Crystal	Space group	Case	Method	Remark	Result
HfPd2Te4Se2	P3m1	+1.6% biaxial strain in the (0001) plane, other dimensions held	vdW-DF-cx	-	density of electronic states g(E) within roughly 0.2 eV on either side of the Fermi level 0.493 states/eV per atom
hexagonal TiPdGe	P-62m	-3% uniaxial strain along [11-20], other dimensions held	PBEsol	-	mean NN distance 2.506 angstrom; shortest Pd–neighbor distance in the first coordination shell 2.422 angstrom; first-shell Pd bond distance (max.) 2.489 angstrom
tetragonal MnAgAl2	P4/mmm	-	PBEsol	-	density of electronic states g(E) within roughly 0.2 eV on either side of the Fermi level 0.473 states/eV per atom; average v_F 4.222 10⁵ m/s; DOS spin polarization near E_F -7.93 %; largest local magnetic moment (spin contribution) 2.094 Bohr magnetons
monoclinic LiCoF4	P21/c	-1% uniaxial strain along [100]	MACE-MPA-0 (machine-learned potential)	not the ground state	wavenumber of the lowest-lying optical phonon at the Brillouin zone centre (negative if imaginary) 74.89 cm-1